Calculated properties

At the r²SCAN level, monoclinic ordered Al2.5In0.5NP2 (space group Pm) shows a mean electron mass of 0.25 m_e.

According to r²SCAN, cubic ordered CsCd0.5Hg0.5Cl3 (space group Fm-3m) has a mean electron mass of 0.22 m_e.

According to GGA-PBEsol, tetragonal Al3PAs2 (space group I-4m2) (remark: doubtful) has a mean electron mass of 0.32 m_e.

At the r²SCAN+rVV10 level, orthorhombic InGaAl10As12 (space group Amm2) (remark: doubtful) shows a mean electron mass of 0.33 m_e.

At the GGA-PBE level, Mg2GeSnN4 (space group Pc) shows a mean electron mass of 0.20 m_e.

According to LDA, an ultrathin sheet of monoclinic SnSSe (space group Cm) (1 layer thick) has a mean electron mass of 0.33 m_e.

At the r²SCAN+rVV10 level, monoclinic ordered BeBr0.5Cl1.5 (space group Cm) shows a mean electron mass of 0.60 m_e.

According to optB88-vdW, monoclinic Zr2SnPtS8 (space group C2/m) has a mean electron mass of 0.59 m_e.

At the rev-vdW-DF2 level, trigonal ScGe2SbSe5 (space group P3m1) (remark: doubtful) shows a mean electron mass of 0.58 m_e.

At the LDA level, monoclinic Hg4TiGeSe8 (space group C2) shows a mean electron mass of 0.17 m_e.

According to r²SCAN, rhombohedral ordered Sn0.5Ge0.25Si0.25 (space group R3m) (remark: doubtful: the gap is so narrow that the bands may be inverted) has a mean electron mass of 0.02 m_e.

According to GGA-PBE, orthorhombic ordered CsAuI2.5Br0.5 (space group Fmm2) (remark: doubtful) has a mean electron mass of 0.24 m_e.

At the mBJ level, monoclinic ScInGaN3 (space group Cm) shows a mean electron mass of 0.24 m_e.

According to r²SCAN+D3(BJ), monoclinic ordered BiSbTe2.75Se0.25 (space group Pm) (remark: doubtful: the gap is so narrow that the bands may be inverted) has a mean electron mass of 0.24 m_e.

According to vdW-DF-C09, monoclinic ordered Cs0.25Rb0.75BaI3 (space group Pm) (remark: doubtful: the result may have an error that comes from the set-up or the analysis) has a mean electron mass of 0.51 m_e.

According to r²SCAN+D3(BJ), monoclinic ZrSn3S8 (space group C2/m) has a mean electron mass of 0.51 m_e.